* monoclinic Cs₂GeBr₃Cl₂I (Cm): rSCAN (remark: doubtful: it includes the strain energy of another functional's geometry) alloy formation enthalpy from the I4mm parent compounds Cs₂GeCl₅I and Cs₂GeBr₅I 3.125 meV per atom